We ran r2SCAN on Al substituting for Si at the Σ9 (221)[1-10] symmetric tilt grain boundary in fluorite CoSi2 (0.79 solute atoms per nm²) (remark: not checked against measurements) and found that its segregation energy from the same sort of site in bulk CoSi2 (negative if bound) (most stable site) is -0.39 eV.